DFT results

compound; symmetry; system; theory; remark; result
BaMg2Bi2; P-3m1, trigonal; -1.5% biaxial strain in the (0001) plane; DFT (PBE); -; frequency of the lowest Γ-point optical mode (negative values denote imaginary frequencies) 49.51 1/cm
Zr2CN; P4/mmm; -1.5% biaxial strain in the (100) plane; DFT (PBE); -; frequency of the lowest Γ-point optical mode (negative values denote imaginary frequencies) 214.4 1/cm
Nb2CuAl; Pmmm; -1% biaxial strain in the (001) plane; PET-MAD-S 1.6 (machine-learned potential); -; frequency of the lowest Γ-point optical mode (negative values denote imaginary frequencies) 79.02 1/cm
Th2Ga; I4/mcm, tetragonal; -; PET-MAD-S 1.6 (machine-learned potential); -; frequency of the lowest Γ-point optical mode (negative values denote imaginary frequencies) 63.36 1/cm
K2LiLuCl6; R-3m, rhombohedral; -; MACE-MPA-0 (machine-learned potential); -; frequency of the lowest Γ-point optical mode (negative values denote imaginary frequencies) -51.19 1/cm
trigonal barium disilicide; -; -; MACE-MPA-0 (machine-learned potential); -; frequency of the lowest Γ-point optical mode (negative values denote imaginary frequencies) 131.7 1/cm
Ni2SSe; P-6m2; at 3 GPa; DFT (PBEsol); -; frequency of the lowest Γ-point optical mode (negative values denote imaginary frequencies) 103.8 1/cm
MgAg2; Fd-3m; -; vdW-DF; -; frequency of the lowest Γ-point optical mode (negative values denote imaginary frequencies) -32.28 1/cm
lanthanum copper oxyselenide; P4/nmm, tetragonal; -2% uniaxial strain along [100]; DFT (PBEsol); -; "frequency of the lowest Γ-point optical mode (negative values denote imaginary frequencies) 61.17 1/cm; average ε∞ 8.274; n_avg (long-wavelength limit, mean over directions) 2.877"
Sc2Ge2Te5; P-3m1, trigonal; -3% biaxial strain in the (0001) plane; rVV10; -; frequency of the lowest Γ-point optical mode (negative values denote imaginary frequencies) 35.55 1/cm
MoAl3; I4/mmm, tetragonal; -; EAM (force field); doubtful: it relaxed to a cell whose proportions differ from the given one's by over 8%; frequency of the lowest Γ-point optical mode (negative values denote imaginary frequencies) 136.4 1/cm
SnSi5; P3m1; +1.2% biaxial strain in the (0001) plane; PET-OMAD-S (machine-learned potential); -; frequency of the lowest Γ-point optical mode (negative values denote imaginary frequencies) 58.65 1/cm
Sr2ZrSnO6; I4/m, tetragonal; -; rigid-ion Morse (force field); -; frequency of the lowest Γ-point optical mode (negative values denote imaginary frequencies) -45.16 1/cm
Al4Se3S; P3m1; -1.5% biaxial strain in the (0001) plane; PBE+D3(BJ); -; "frequency of the lowest Γ-point optical mode (negative values denote imaginary frequencies) 21.28 1/cm; average ε∞ 6.730"
Zr3GeO8; P4/mmm, tetragonal; -; r2SCAN meta-GGA; -; frequency of the lowest Γ-point optical mode (negative values denote imaginary frequencies) -360.9 1/cm
YSc2AlN4; I-4m2, tetragonal; -; PET-MAD-S 1.6 (machine-learned potential); -; frequency of the lowest Γ-point optical mode (negative values denote imaginary frequencies) -225.2 1/cm
ordered Sr0.5Ca0.5; P4/mmm, tetragonal; -; r2SCAN meta-GGA; -; frequency of the lowest Γ-point optical mode (negative values denote imaginary frequencies) 104.5 1/cm
ScGa2AlO6; Cm, monoclinic; -; DFT (PBEsol); -; frequency of the lowest Γ-point optical mode (negative values denote imaginary frequencies) 106.0 1/cm
Sc4GaN5; C2/m; -; r2SCAN meta-GGA; -; frequency of the lowest Γ-point optical mode (negative values denote imaginary frequencies) 112.5 1/cm
yttrium oxytelluride; I4/mmm, tetragonal; -1% biaxial strain in the (001) plane; DFT (PBEsol); -; "frequency of the lowest Γ-point optical mode (negative values denote imaginary frequencies) 77.50 1/cm; average ε∞ 7.369; n_avg (long-wavelength limit, mean over directions) 2.715; Δn (ne − no) -0.399"
LaBi2TiO6; P3m1, trigonal; -; MACE-MPA-0 (machine-learned potential); -; frequency of the lowest Γ-point optical mode (negative values denote imaginary frequencies) -183.1 1/cm
HfSi4C5; Cm, monoclinic; -; GFN1-xTB (tight binding); -; frequency of the lowest Γ-point optical mode (negative values denote imaginary frequencies) 92.57 1/cm
ordered Ta0.5Nb0.5C; R-3m, rhombohedral; at 6 GPa; DFT (PBE); -; frequency of the lowest Γ-point optical mode (negative values denote imaginary frequencies) 107.6 1/cm
GaAl2As3; P-3m1, trigonal; -; PET-OMat-S (machine-learned potential); -; frequency of the lowest Γ-point optical mode (negative values denote imaginary frequencies) 40.49 1/cm
KLaInTaO6; P4mm, tetragonal; -; MACE-MPA-0 (machine-learned potential); -; frequency of the lowest Γ-point optical mode (negative values denote imaginary frequencies) -66.74 1/cm
RbLaS2; R-3m; +2% biaxial strain in the (0001) plane, other dimensions held; WC; -; frequency of the lowest Γ-point optical mode (negative values denote imaginary frequencies) 63.31 1/cm
rutile manganese difluoride; -; -; LDA+U; not the ground state; frequency of the lowest Γ-point optical mode (negative values denote imaginary frequencies) 33.17 1/cm
ordered HfSn0.5Ge0.5O4; Immm, orthorhombic; +1.2% uniaxial strain along [100]; DFT (PBEsol); -; "frequency of the lowest Γ-point optical mode (negative values denote imaginary frequencies) 42.15 1/cm; average ε∞ 4.644; n_avg (long-wavelength limit, mean over directions) 2.155"
Li2MnN2; P-3m1; +0.75% uniaxial strain along [1-100]; DFT (PBEsol); -; frequency of the lowest Γ-point optical mode (negative values denote imaginary frequencies) 307.6 1/cm
monoclinic silver(I) carbonate; -; +4.5% biaxial strain in the (100) plane; PET-OMAD-S+D3(BJ) (machine-learned potential); -; frequency of the lowest Γ-point optical mode (negative values denote imaginary frequencies) 24.49 1/cm
B2 ruthenium aluminide; -; +2% biaxial strain in the (111) plane; DFT (PBE); -; frequency of the lowest Γ-point optical mode (negative values denote imaginary frequencies) 277.8 1/cm
hcp copper; P63/mmc, hexagonal; -; SevenNet-0 (machine-learned potential); -; frequency of the lowest Γ-point optical mode (negative values denote imaginary frequencies) 102.0 1/cm